Simulation summary

gas-phase protonolysis of (MeCp)Rh(chd) by PH₃, giving Rh(PH₂)(chd) and MeCpH, MeCpH: 1-methylcyclopentadiene, chd: 1,3-cyclohexadiene by ωB97X-D3(BJ) => length of the newly formed Rh–P bond in the first product 2.25 Å, Mayer bond order between the newly bonded Rh and P atoms in the first product 1.09, Hirshfeld stockholder charge on the first product's rhodium atom 0.24 e, H-C distance (new bond, second product) 1.11 Å, Mayer bond order (MBO) of the newly formed H–C bond in the second product 0.92